| Crystal | Symmetry | Method | 450 nm reflectance [%] | 550 nm reflectance [%] | 633 nm reflectance [%] | 650 nm reflectance [%] |
|---|---|---|---|---|---|---|
| ordered Zr2Ga2.5Al0.5 | P4/m | DFT-r2SCAN | 50 | 52 | 52 | 52 |